r²SCAN+SOC predicts that FeNi14Rh (Amm2) has a MAE density of 0.27 MJ/m³, a magnetic anisotropy energy (MAE) of 0.020 meV per magnetic atom, a magnetocrystalline anisotropy field μ₀H_A of 0.71 T, a dimensionless magnetic hardness (κ) of 0.61 and a theoretical maximum energy product of 183 kJ/m³.
r²SCAN gives ordered Mg0.75Hg0.25S (Pmn21) a mercury electric field gradient (Vzz) of 0.49 ×10²¹ V/m², an EFG asymmetry parameter η at the Hg site of 0.66, an absolute value of the nuclear quadrupole coupling constant of mercury of 4.55 MHz and a position of the highest-frequency peak in the mercury NQR spectrum of 2.43 MHz.
r²SCAN+rVV10 gives CdIn4As4S (R3m) a one-dimensional rms displacement of Cd atoms at 0 K of 0.047 Å, a one-dimensional rms displacement of In atoms at 0 K of 0.042 Å, a one-dimensional rms displacement of As atoms at 0 K of 0.044 Å and a one-dimensional rms displacement of S atoms at 0 K of 0.054 Å.
r²SCAN with HSE06 band edges predicts that Al on Mg's site in SrMgSbF (P4/nmm) (in the growth that favours it most) has a formation energy (EF = Eg/2) of -0.05 eV.